Computed values

Q: What does r²SCAN give for trigonal Zn<sub>3</sub>SSe<sub>2</sub> (#164)?
A: The energy of formation is -0.56 eV per atom.

Q: What does PET-OMAD-S+D3(BJ) (machine-learned potential) give for trigonal ordered GaSe<sub>0.75</sub>S<sub>0.25</sub> (#156)?
A: The energy of formation is -0.56 eV per atom.

Task: estimate the GGA-PBEsol result for trigonal HfNb<sub>2</sub>CN<sub>2</sub> (#164).
Answer: energy of formation -1.30 eV per atom

Task: estimate the PBE+U result for Co3BAsO7 (Cm).
Answer: energy of formation -1.77 eV per atom

Q: What does GGA-PBEsol give for a sheet of SrBi2Te4?
A: The energy of formation is -0.58 eV per atom.

Q: What does GGA-PBE give for WMoN2 (Pmm2)?
A: The energy of formation is -0.20 eV per atom.

Task: estimate the GGA-PBE result for Ga3AlSb3As (Amm2).
Answer: energy of formation -0.20 eV per atom

Task: estimate the GGA-PBE result for monoclinic Y<sub>6</sub>AlGaN<sub>8</sub> (#12).
Answer: energy of formation -1.33 eV per atom

Q: What does SevenNet-l3i5 (machine-learned potential) give for tetragonal CaIrO<sub>3</sub> (#140)?
A: The energy of formation is -1.57 eV per atom.

Task: estimate the GGA-PBE result for trigonal ScBN<sub>2</sub> (#156).
Answer: energy of formation -0.69 eV per atom

Task: estimate the PET-OMAD-S (machine-learned potential) result for rhombohedral ordered In<sub>0.25</sub>Al<sub>0.75</sub>Sb (#160).
Answer: energy of formation -0.10 eV per atom

Q: What does PET-OMat-S (machine-learned potential) give for tetragonal LuPb<sub>2</sub> (#139)?
A: The energy of formation is -0.14 eV per atom.

Q: What does LDA give for tetragonal PbSnS<sub>2</sub> (#99) (remark: doubtful: it includes the strain energy of another functional's geometry)?
A: The energy of formation is -0.43 eV per atom.

Task: estimate the GGA-PBEsol result for 2H-Si<sub>0.5</sub>Ge<sub>0.5</sub>.
Answer: energy of formation 0.04 eV per atom

Q: What does GGA-PBE give for trigonal Sn<sub>2</sub>Pb<sub>4</sub>C<sub>3</sub>Ge<sub>3</sub> (#156)?
A: The energy of formation is 0.79 eV per atom.

Task: estimate the r²SCAN result for trigonal Cu<sub>4</sub>InGa<sub>3</sub>O<sub>8</sub> (#164) (remark: doubtful: it includes the strain energy of another functional's geometry).
Answer: energy of formation -1.41 eV per atom

Task: estimate the PBE+U result for monoclinic Sr<sub>3</sub>VCrO<sub>6</sub> (#15).
Answer: energy of formation -2.87 eV per atom

Q: What does PET-MAD-S 1.6 (machine-learned potential) give for orthorhombic NbW<sub>2</sub>Si<sub>6</sub> (#21)?
A: The energy of formation is -0.33 eV per atom.

Q: What does GGA-PBEsol give for tetragonal Na<sub>4</sub>BaS<sub>2</sub>Br<sub>2</sub> (#123)?
A: The energy of formation is -1.41 eV per atom.

Task: estimate the AM05 result for NbP (P-6m2).
Answer: energy of formation -1.10 eV per atom

Task: estimate the r²SCAN result for trigonal NaAgCl<sub>2</sub> (#156).
Answer: energy of formation -1.35 eV per atom

Q: What does r²SCAN give for trigonal Ta<sub>2</sub>WN<sub>3</sub> (#143)?
A: The energy of formation is -0.96 eV per atom.

Task: estimate the GGA-PBEsol result for trigonal Ti<sub>2</sub>NiCN<sub>2</sub> (#156).
Answer: energy of formation -0.83 eV per atom

Task: estimate the r2SCAN+D3(BJ) result for hexagonal SnC (#194).
Answer: energy of formation 1.28 eV per atom